Calculated properties

1. reaction in which water, assisted by HF, cleaves the Ge–F bond of [GeF₄-F]⁻ in aqueous solution, 3 further explicit waters, etchant at 1 mol/L, associative path: PBE0-D3(BJ)/SMD//B3LYP-D4 (remark: this method missed its lab check) Gibbs energy of activation at 25 °C taken as the largest increase from the reactants or any preceding minimum 56.6 kJ/mol, log10(k_Eyring/s⁻¹) per bond at 25 °C with 1 mol/L etchant 2.9
2. W (wolfram) (Im3̄m, #229), hop of a single Zr impurity into an adjacent W vacancy, 2.74 Å jump with fractional vector 0.5, 0.5, 0.5: PBEsol + a wind-force scattering model (remark: the same calculation in r2SCAN missed its lab check; its sign is often wrong in transition metals) wind effective charge–resistivity product K for current along the hop direction (negative if the atom is pushed with the electrons) 58 uOhm cm